Computed values

With r²SCAN with semicore states, we obtain for a Ga atom (bonded to 4 O at 1.88 to 1.93 Å) in amorphous indium gallium oxide with an atomic In:Ga ratio of 2:1 (pristine structure from quench run 8) (remark: such values missed their lab check; a learned potential made the glass) a quadrupole interaction constant C_Q of the ⁷¹Ga nucleus of -18.0 MHz.
Calculations on Al(CH$_3$)$_3$ adsorbed on Rh(111) with an Al precoverage of 11.9 nm⁻² (supercell area of 1.01 nm²) with RPBE//rev-vdW-DF2 (remark: the same calculation in rev-vdW-DF2 missed its lab check on clean surfaces; an adsorbed state may be short-lived; the search may have missed a lower arrangement of the layer) yield an E$_{ads}$ (negative if bound) of 0.14 eV.
With dielectric-dependent r²SCAN hybrid on r²SCAN geometries, we obtain for arsenic on the phosphorus sublattice at the In-core 30° Shockley partial dislocation in indium phosphide (InP) (F$\bar{4}$3m, no. 216) (Burgers vector 1/6⟨112⟩, line along ⟨110⟩, glide plane (111), core structure: glide set, with its core atoms paired along the line, one defect per 16.7 Å of line) (remark: the same calculation in r2SCAN missed its lab check in Si) a binding energy to the dislocation in charge state 0 (positive = attractive) of 0.10 eV.
Calculations on Ge-site Ga in rutile germanium dioxide (charge 0, spin 1/2, about Cs symmetry, nucleus: O with 3 Ge at 1.89 to 1.90 Å, 2.64 Å from the atom with the most spin, mean of 2 alike) with PBEsol on HSE06 geometries yield an isotropic hyperfine parameter a for ¹⁷O of -1.57 MHz, an anisotropic ¹⁷O hyperfine coupling constant b (A∥ = a + 2b) of -5.82 MHz, a quadrupolar coupling constant χ of oxygen-17 of 7.09 MHz and an integrated spin magnetization in the atom's Voronoi volume of 0.034 electrons.
With BEEF-vdW on rescaled rev-vdW-DF2 geometries, we obtain for the Ir(211) step surface with an atomic F adlayer (F coverage of 5.5 atoms/nm²) (remark: the same calculation in rev-vdW-DF2 missed its lab check on pure metals) an integral adsorption energy per F atom relative to gaseous HF − ½ H$_2$, negative if exothermic of -0.15 eV.
Calculations on Si-site Ga in niobium disilicide (NbSi$_2$) (P6$_2$22, no. 180) (chemical potentials bounded by the elemental phases or spontaneous vacancy formation, competing compounds not considered) with optB86b-vdW on r²SCAN geometries (remark: not checked against measurements) yield a heat of solution of bulk gallium at the Nb-rich limit of -0.40 eV and a heat of solution of bulk gallium at the Si-rich limit of 0.40 eV.
Calculations on the Ca-P pair ($\mathrm{Ca_{Ga}}$–$\mathrm{P_{N}}$) in alpha-gallium nitride (ground-state structure at each charge state q) with DD-r²SCAN (remark: not checked against measurements) yield a defect relaxation volume for q = 0 of 24.2 Å³, a formation energy sensitivity to equibiaxial tensile strain in the (001) plane for the defect with charge 0, ∂E$_{form}$/∂ε of -662 meV/% and a strain coefficient of the formation energy for uniaxial stress along [100], tension positive, charge state q = 0 of -223 meV/%.
With LAK ΔSCF on r²SCAN geometries, we obtain for a hydroxyl's O at interstitial H (charge +1) in amorphous gallium zinc oxide with an atomic Ga:Zn ratio of 2:1 (remark: a learned potential made the glass; without the cell's charged background, about 0.2 eV higher per unit of positive charge; some sites include a lasting rearrangement of the glass) an average O 1s binding energy shift of 32 sites with respect to the O average in the defect-free film of 1.39 eV, an O 1s BE shift vs. the defect-free film's O mean (lowest of 32 sites) of 0.49 eV, an O 1s core-level shift (CLS) from the mean O 1s BE of the defect-free film, maximum across 32 sites of 2.50 eV, a ΔE$_B$(O 1s) relative to the O average in the defect-free film (mean of the 12 sites coordinated to 2 Ga) of 1.42 eV, a site-averaged oxygen 1s core-electron binding energy shift (ΔCEBE) for the 10 sites bonded to 1 gallium and 1 zinc atoms, relative to the oxygen mean in the defect-free film of 1.12 eV and a site-averaged oxygen 1s core-electron binding energy shift (ΔCEBE) for the 8 sites bonded to 1 gallium and 2 zinc atoms, relative to the oxygen mean in the defect-free film of 1.75 eV.
Calculations on wurtzite-phase CdSe (P6_3mc) with an In concentration of 4.9×10²⁰ cm⁻³ (2.78% of the Cd sites) (without spin-orbit coupling, r2SCAN+rVV10 cell size and shape kept as before doping, periodically spaced neutral dopants) with HSE06 on r²SCAN geometries (remark: not checked against measurements) yield a band velocity at E$_F$ normalised to the undoped value after correction for band folding by the dopant array of 0.96, an unfolded spectral weight at the Fermi level of 83 %, an indium admixture in the band at the Fermi energy of 12 % and a contribution of the replaced host atom to the band at the Fermi surface before doping of 1.3 %.
With DFT (PBEsol), we obtain for iodine atoms randomly occupying tungsten lattice sites in tungsten (W) (Im$\bar{3}$m, no. 229) (N$_{defects}$/N$_{sites}$ = 6.0/100) a ρ of 18.9 g/cm^3 and a volume dilatation referred to a perfect lattice of as many sites (uncertain by no less than 0.5 percentage points) of 2.0 %.
With harmonic transition-state theory on RPBE//rev-vdW-DF2, we obtain for Si$_2$H$_6$* → SiH$_3$SiH$_2$* + H* on the Si-terminated Mo$_5$Si$_3$(110) surface (remark: it probably has a faster way to split; no saddle, as the path falls straight to the products; a reactant or product has no intact minimum) a lg(k$_{rev}$/s⁻¹) at 300 °C, site-normalised, unit coverages of 8.2.
Calculations on a substitutional Ir atom in the topmost atomic layer of the stepped Ru(10$\bar{1}$5) surface with r²SCAN+rVV10 on rescaled rev-vdW-DF2 geometries (remark: the same calculation in rev-vdW-DF2 missed its lab check on pure metals) yield an energy to replace one ruthenium atom with iridium using the elemental solids as reservoirs of -0.33 eV and an energy change on moving the impurity to this site from an equivalent site 3.9 Å below the surface of -0.11 eV.
Calculations on an In atom (neighbours O at 2.08, 2.10, 2.12 and 2.15 Å; H at 1.98 Å; nearest metal Zn at 2.82 Å; 1.98 Å from the defect) at an O vacancy holding one H (charge +1; as H on metal; the missing O was bonded to 2 In, 1 Ga and 1 Zn; nearest metals In at 2.0 Å, In at 2.1 Å, Ga at 2.7 Å, Zn at 2.9 Å and Zn at 3.0 Å) in amorphous indium gallium zinc oxide with an atomic ratio of In:Ga:Zn = 3:2:1 with HSE06 ΔSCF on r²SCAN geometries (remark: not checked against measurements; a learned potential made the glass; without the cell's charged background, about 0.2 eV higher per unit of positive charge) yield a core-electron binding energy shift ΔCEBE of In 3d from the In mean in the defect-free film of -0.25 eV.
Calculations on an O vacancy near the interface of amorphous La2O3 on amorphous HfO2 (3.5 Å into the amorphous La2O3 from interface 1, at a site bonded to 4 La) with HISS (remark: one site in one model; the glass itself may hold the carrier; includes a wider rearrangement of the stack; not converged with the cell's size; the same calculation in HSE06 missed its lab check) yield an E$_t$ − E$_v$ (0/-2), a-La$_2$O$_3$ of 5.02 eV.
With transition-state theory on HSE06-D3(BJ)//r²SCAN+rVV10, we obtain for the reaction O-H* + Si2Cl6 → O-Si(SiCl3)Cl2* + HCl (first ligand exchange; SiCl3 = trichlorosilyl) on 4H-SiC(0001) with every top-layer Si capped by one OH (cell area 0.98 nm²) (remark: r2SCAN+rVV10 missed its lab check on barriers; on the hexagonally stacked one of this polytype's two terraces) a common logarithm of the rate coefficient in s⁻¹ for reaction from the adsorbed state at T = 300 °C of -3.9 and a common logarithm of the rate coefficient in s⁻¹ for reaction from the adsorbed state at T = 400 °C of -1.6.
With ωB97M-V/SMD//B3LYP-D4 with 12 explicit outer waters, we obtain for [Hf(C$_3$H$_4$O$_3$)(OH)$_4$]²⁻(aq) (octahedral, singlet, ligand bound by 1 alcohol O and 1 carboxyl O; ligand, in any protonation state: L-lactate) a net intrinsic atomic orbital charge of the outer-sphere water molecules of -0.73 e.
Calculations on the Ca-Ga pair ($\mathrm{Ca_{Al}}$–$\mathrm{Ga_{Al}}$) in α-alumina (R$\bar{3}$c, no. 167) (charge 0, spin 1/2, about C1 symmetry, nucleus: Ga with 5 O at 1.84 to 2.10 Å, part of the defect, 2.3 Å from the atom with the most spin) with PBEsol on HSE06 geometries yield a C$_Q$(⁶⁹Ga) of 22.0 MHz and an integrated spin magnetization in the atom's Voronoi volume of -0.002 electrons.
With PBEsol on rescaled r²SCAN geometries, we obtain for a single C atom inserted into amorphous W$_{36}$Si$_{14}$N$_{50}$ (in one cell, at the most stable site, with nearby atoms Si 1.83, W 2.09, W 2.15, W 2.31 Å away, without zero-point energy) (remark: not checked against measurements; the glass itself settled at a site, which makes this unsure; a most stable site has a host atom moved to another place, and a lower one may have been missed; a learned potential made the glass) a per-atom solution energy at the ground-state site, relative to diamond of 0.01 eV.
With r²SCAN+rVV10//rev-vdW-DF2, we obtain for the reaction ScCp2Cl* + SiH3* → ScCp2* + SiH3Cl* on Sc/Si-terminated ScSi(010) (axes c < a < b) (remark: this method puts whole depositions too far uphill) a reaction energy at infinite separation of the adsorbed species of 1.55 eV.
With r2SCAN meta-GGA, we obtain for the B-P pair ($\mathrm{B_{Ge}}$–$\mathrm{P_{Ge}}$) in zinc-blende Si$_{0.5}$Ge$_{0.5}$ (an ordered alloy, charge 0, Cs symmetry, local vibrational mode: the 4th highest of 10, mostly of atoms other than the defect's B and P) a squared amplitude of the normalised mass-weighted eigenvector on a Si atom 2.36 Å from the defect P, smaller of 2 such values of 0.05, a fractional contribution to the mode kinetic energy from a Si neighbour 2.12 Å away from the B of the defect of 0.03 and a fractional contribution to the mode kinetic energy from a Si neighbour 2.39 Å away from the P of the defect of 0.02.
With PBEsol on HSE06 geometries, we obtain for Nb on Zr's site next to interstitial H in monoclinic ZrO2 (P21/c) (charge +1, spin 1/2, about C1 symmetry, nucleus: Zr with 7 O at 2.05 to 2.26 Å, 3.41 Å from the atom with the most spin) (remark: hardly checked against measurements for such a metal; the isotropic part is numerically unsure by about 3 MHz; the isotropic part lacks core polarization) an a$_{iso}$(⁹¹Zr) of -11.8 MHz.
With r2SCAN meta-GGA, we obtain for indium-doped CdTe (F-43m) with a dopant concentration of 9.0×10²⁰ atoms/cm³ (6.25% of the cadmium replaced) (without spin-orbit coupling, r2SCAN+rVV10 cell size and shape kept as before doping, periodically spaced neutral dopants) (remark: not checked against measurements; its carriers are neither clearly free nor bound) a doping-induced valence band edge shift (aligned at the host cores) of -0.030 eV, a fraction of spectral weight preserved at the valence band edge of 99 %, an In-projected weight of the valence-band edge of 0.4 %, an E$_v$(minority spin) − E$_v$(majority spin) of 0.017 eV, an E$_C$(doped) − E$_C$(undoped) with the host cores aligned of -0.207 eV and a remaining spectral weight at the bottom of the conduction band of 85 %.
Calculations on Sr-doped polar orthorhombic Hf$_{0.5}$Zr$_{0.5}$O$_2$ (Pca2₁) with Sr on 3.12% of cation sites and charge-compensating vacancies on 1.56% of O sites ((111) thin film, in-plane biaxial strain -1%, one Zr$_{16}$Hf$_{15}$SrO$_{63}$ quasirandom supercell, homogeneous ferroelectric switching along the polar/spacer layer-exchange path) with r²SCAN+rVV10 (remark: this method missed its lab check; real films switch at far lower fields) yield an intrinsic coercive field from max. dE/dP along the path, forward switching of 11.1 MV/cm and a backward intrinsic coercive field (maximum-slope estimate from the switching path) of 8.7 MV/cm.
Calculations on Mo at an interstitial site in zinc-blende boron nitride (ground-state configuration along the migration path) with DFT (PBEsol) (remark: a rival form or path lies close; not checked against measurements) yield a lowest principal value of the force dipole tensor at defect charge q = +2, Fermi level at the top of the valence band (positive when it dilates the crystal) of 25.5 eV, a middle of the three eigenvalues of the elastic dipole P, charge state q = +2, Fermi level pinned at the VBM, P > 0 for expansion of 39.9 eV and a highest elastic dipole principal value for the defect with charge +2, Fermi level at the top of the valence band (expansion positive) of 109.2 eV.
With LAK with a full core hole on r²SCAN geometries, we obtain for an O atom (of a hydroxyl; neighbours In at 2.10 Å (which has 6 O), Zn at 2.11 Å (4 O), Zn at 2.43 Å (5 O); H at 0.968 Å; 0.97 Å from the defect) at interstitial H (charge +1; as a hydroxyl; nearest metals Zn at 2.5 Å, In at 2.6 Å, Zn at 2.6 Å, Zn at 2.6 Å and In at 3.0 Å) in amorphous In-Zn oxide (In:Zn = 1:2) (1 eV broadening, energy scale calibrated to ZnO's measured peak) (remark: not checked against measurements; a learned potential made the glass; includes a lasting rearrangement of the glass) an O K-edge σ$_{abs}$ at peak 1 of 3 of 1.57 Mb, a σ$_{abs}$ at O K-edge peak 2 of 3 of 0.76 Mb and an O K-edge absorption cross section at the 3rd of 3 peaks of 0.58 Mb.
With r2SCAN meta-GGA, we obtain for a Ga atom (bonded to 5 O; 3.77 Å from the defect) at an O vacancy with one H 3.7 Å away (charge -1; as H on metal; the missing O was bonded to 4 In; the metals nearest to the vacant site are Ga at 1.7 Å, In at 1.7 Å, In at 1.8 Å, In at 3.2 Å and Zn at 3.6 Å) in amorphous In-Ga-Zn oxide (In:Ga:Zn = 4:1:1) (remark: not checked against measurements; a learned potential made the glass; it may ionize in a larger cell; metals trap two of the electrons, and in HSE06 such forms are almost never as stable as charge +1; without the cell's charged background, about 0.2 eV higher per unit of positive charge; with the core hole its sign may differ) a Ga 1s XPS binding energy shift (initial-state approximation) referenced to the mean of all Ga sites in the defect-free film of -0.02 eV and a Ga 1s binding energy shift in the initial-state approximation, relative to the same atom without the defect of 0.07 eV.
Calculations on an O atom (of a hydroxyl; neighbours Ga at 1.89 Å (which has 5 O), Ga at 2.05 Å (5 O); H at 1.001 Å; 1.0 Å from the defect) at interstitial H (charge +1; as a hydroxyl; nearest metals Ga at 2.4 Å, Ga at 2.4 Å, Zn at 2.6 Å, Zn at 2.7 Å and In at 2.8 Å) in amorphous indium gallium zinc oxide with an atomic ratio of In:Ga:Zn = 1:2:1 (1 eV broadening applied, energy calibrant: measured ZnO peak) with LAK with a full core hole on r²SCAN geometries (remark: such values missed their lab check; a learned potential made the glass) yield a rising-edge energy at 0.25 Mb in the O K-edge absorption spectrum of 533.83 eV, an O K-edge XAS centroid (528–548 eV) of 539.49 eV, a X-ray absorption peak energy E$_p$ (O K edge, 1st of 2 peaks) of 535.6 eV and an O K-edge NEXAFS peak energy (2nd peak out of 2) of 539.4 eV.
With RPBE + harmonic transition-state theory on rescaled r²SCAN geometries and vibrations, we obtain for $\mathrm{B_{i}}$ diffusion in zirconium (Zr) (P6$_3$/mmc, no. 194) (slowest direction, parallel to [001]) (remark: the same calculation in r2SCAN missed its lab check on diffusivities) a log10 of the diffusion coefficient in m²/s at 100 °C of -27.1, a log10 of the diffusion coefficient in m²/s at 400 °C of -17.6, a log10 of the diffusion coefficient in m²/s at 800 °C of -13.2, an effective activation energy of diffusivity, −k$_B$ d(ln D)/d(1/T), at 400 °C of 1.58 eV and a log₁₀ of the diffusivity prefactor in m²/s at 400 °C of -5.8.
Calculations on substitutional S at an Al site of the coincidence interface joining Al-terminated θ-phase CuAl$_2$(001) to Ta-terminated WC-structured TaN(0001) (interfacial solute density of one atom per 1.08 nm², 3:15 surface cells in coincidence at 15°, TaN side strained by 0.1% and -3.7%) with DFT (PBEsol) (remark: not checked against measurements; an idealized interface, with no sites tried inside the TaN) yield a segregation energy at the most stable site, relative to a substitutional site in bulk CuAl$_2$ (negative = favorable segregation) of -1.01 eV.
With r2SCAN meta-GGA, we obtain for an O atom (bonded to 1 In, 1 Ga and 1 Zn; 3.06 Å from the defect) at an O vacancy (charge 0; the missing O was bonded to 1 In, 1 Ga and 1 Zn; nearest metals Ga at 1.5 Å, In at 1.8 Å, Zn at 2.5 Å, Ga at 3.3 Å and Ga at 3.5 Å) in amorphous indium gallium zinc oxide with an atomic ratio of In:Ga:Zn = 1:4:1 (remark: not checked against measurements; a learned potential made the glass; with the core hole its sign may differ) an O 1s XPS binding energy shift (initial-state approximation) referenced to the mean of all O sites in the defect-free film of -0.74 eV and an O 1s binding energy shift in the initial-state approximation, relative to the same atom without the defect of -0.08 eV.
With r²SCAN+rVV10, we obtain for Si$_2$H$_6$ on fluorinated β-phase Ga$_2$O$_3$(010) with terminal and bridging F densities of 2.9 and 8.7 nm⁻² (non-dissociative adsorption, θ = 0.73 nm⁻²) (remark: the surface is metastable, as it has a lower form; at best metastable, as a reacted form is lower in r2SCAN+rVV10) a shortest interfacial H-Ga bond, adsorbate H to substrate Ga of 1.80 angstrom, a largest change in Si-H bond length on adsorption of 0.040 angstrom and a largest adsorption-induced change in Si-Si bond length of 0.012 angstrom.
With r²SCAN + harmonic transition-state theory, we obtain for $\mathrm{Br_{i}}$ diffusion in rhodium aluminide (RhAl) (Pm$\bar{3}$m, no. 221) (exposed to HBr and H$_2$ at 1 bar each, extrapolated from infinite dilution, ignoring compound formation) (remark: not checked against measurements; the small cell strains the interstitial, raising its energy; the small cell strains the saddle, raising its energy) a log10 permeability in atoms/(m·s) at 100 °C of -128.2, a log10 permeability in atoms/(m·s) at 400 °C of -63.5 and a log10 permeability in atoms/(m·s) at 800 °C of -33.4.